Calculated properties

monoclinic Zn$_{3}$MgSeTe$_{3}$ (Cm), (010) surface plane, 4.3-Å-thick slab by r²SCAN -> ionization potential (IP) 6.0 eV
rhombohedral Pd$_{2}$Cr$_{2}$C (R$\bar{3}$m), (10$\bar{1}$1) surface plane, 7.2-Å-thick slab by HSE06 -> net magnetization 1.2 μ_B/atom
tetragonal Cu$_{2}$Pt (I4$_{1}$/amd), (001) surface plane, 5.6-Å-thick slab by HSE12s -> work function Φ 5.2 eV
SrGd2O4 (Fd-3m), neutral Gd-on-Sr antisite, 28-atom cell by PBEsol -> average outward displacement of the defect's nearest neighbors -0.145 Å, maximum host-atom displacement 0.146 Å
Ba2MgGe2O7 (P-421m) by PBEsol -> average volume per atom 16 Å3/atom
cubic SnInAu (F$\bar{4}$3m), (110) surface plane, 11.7-Å-thick slab by PBEsol+D3(BJ) -> work function Φ 4.3 eV
Ag$_{2}$BaGe$_{2}$, film, in (100) orientation,, approx. thickness 9 Å, Au instead of the outermost Ag by HSE06 -> work function Φ 3.8 eV
monoclinic Sn$_{3}$Se$_{4}$ (C2/m), (110) surface plane, 11.5-Å-thick slab by r²SCAN -> CBM depth below vacuum 4.9 eV
orthorhombic MoW$_{2}$Nb$_{2}$Ta (Amm2), (010) surface plane, 6.8-Å-thick slab by r²SCAN -> work function Φ 4.7 eV
cubic Ru$_{2}$NbZr (Fm$\bar{3}$m), (110) surface plane, 9.0-Å-thick slab by PBEsol -> computed band gap E$_{g}$ 0.0 eV
CdZn5S5Se (Cm), neutral S vacancy (site 4 of 5), 36-atom cell by WC -> computed widest band gap in the vicinity of the Fermi level 1.420 eV, computed electronic gap between occupied and empty levels 1.420 eV
rhombohedral Al$_{2}$B$_{4}$N$_{5}$P (R3), ultrathin sheet, number of layers: 2 by LDA (remark: doubtful) -> CBM depth below vacuum 4.6 eV
monoclinic Sn$_{2}$Te$_{5}$ (C2/m), (100) surface plane, 5.8-Å-thick slab by LDA -> ionization potential (IP) 4.7 eV
Zr2Se3Te, sheet by HSE06 -> CBM depth below vacuum 4.9 eV
tetragonal Al$_{4}$GaSb$_{5}$ (I$\bar{4}$m2) by PBEsol -> effective mass of electrons 0.11 m_e
monoclinic Hg$_{2}$Cd$_{3}$Se$_{2}$Te$_{3}$ (Cm) by Stillinger-Weber (force field) -> lowest optical phonon frequency at Γ (imaginary shown as negative) 52.00 1/cm
orthorhombic NiPt$_{4}$Fe$_{5}$ (Pmmm) by PBEsol (remark: without LO-TO splitting) -> top zone-centre optical mode 259 1/cm
K7TaAs4 (Pmn21), neutral As vacancy (8-fold site), 24-atom cell by LDA -> net magnetic moment of the simulation cell (spin only) 1 μ_B, maximum site-projected spin moment 0.278 μ_B
PtTi, film, in (110) orientation,, around 8 Å in thickness by HSE06 -> D(E) averaged from about 0.2 eV below to about 0.2 eV above E$_{F}$ 0.472 states/eV per atom
GdV6Sn6 (P6/mmm), Bi substituting for Sn (6-fold site), 1 in 18 by r²SCAN -> D(E) averaged from about 0.4 eV below to about 0.4 eV above E$_{F}$ 0.575 states/eV per atom, spin polarization P close to the Fermi level -4.77 %, net magnetic moment of the simulation cell (spin only) 20.79 μ_B, maximum site-projected spin moment 7.171 μ_B
AgVF6 (C2/m), (100) surface, 11.8 Å film by HSE06 -> ionization potential (IP) 8.5 eV
MgTl₂SiTe₂Se₂ (No. 5) by r²SCAN -> average volume per atom 30 Å3/atom
tetragonal ZnAgPO$_{4}$ (I$\bar{4}$) by r2SCAN+rVV10 -> computed band gap E$_{g}$ 2.3 eV
Cd2Zn3SSe4 (C2), (100) surface, 4.6 Å film by HSE06 -> mean nearest-neighbour (NN) spacing 2.405 Å, distance between the top and bottom atomic planes of the slab 3.623 Å, shortest nearest-neighbor distance 2.310 Å
Hf2TaSe4Te2 (P3m1), neutral Ta vacancy, 36-atom cell, from the pure elements by PET-OMAD-S (machine-learned potential) (remark: doubtful: it includes the strain energy of another functional's geometry) -> formation energy E$_{f}$ 2.1 eV
tetragonal NiIrBaAs$_{2}$ (I$\bar{4}$m2), neutral vacant Ni site, 25 atoms per supercell by PBEsol+DMFT -> highest long-lived on-site d-electron moment in the paramagnetic (PM) phase 0.133 μ_B, maximum equal-time d-shell moment 1.005 μ_B
monoclinic CoZr$_{2}$Ge (P2$_{1}$/m), (100) surface plane, 10.1-Å-thick slab by HSE06 -> computed band gap E$_{g}$ 0.0 eV
EuC2 (I4/mmm) by MS1 -> D(E) averaged from about 0.4 eV below to about 0.4 eV above E$_{F}$ 1.754 states/eV per atom, spin polarization P close to the Fermi level 93.32 %, maximum site-projected spin moment 6.399 μ_B
orthorhombic InBa$_{5}$Si$_{2}$ (Fmmm), Cd replacing In, 1 of 4 replaced by PBEsol -> D(E) averaged from about 0.4 eV below to about 0.4 eV above E$_{F}$ 0.892 states/eV per atom
scheelite-type VYO$_{4}$ (I4$_{1}$/a), H replacing O, 6.25% H-doped by WC -> net magnetic moment of the simulation cell (spin only) 1 μ_B, maximum site-projected spin moment 0.860 μ_B
Ba8As4SeS (F-43m) by r²SCAN -> effective mass of electrons 0.42 m_e
IrCo2Cu2Al5 (C2/m) by BLYP (remark: doubtful: it includes the strain energy of another functional's geometry) -> formation energy -0.5 eV/atom